Crystal, Symmetry, System, Theory, Result
ScNbN₂, P6₃/mmc, "(112̄0) slab, t_film = 7.6 Å", DFT-PBEsol, surface energy γ 3.23 J m-2
Sc₅PtIn₄, P4/mmm, "(101) slab, t_film = 9.6 Å", DFT (r2SCAN), E_vac − E_F 3.53 eV